AlBa2 (I4/mmm, #139), Hg_{Al}, 1 in every 9 substituted by SOGGA11 (remark: doubtful: it relaxed to a cell whose proportions differ from the given one's by over 8%) → density of states N(E) averaged over approximately EF ± 0.4 eV 0.995 states/eV per atom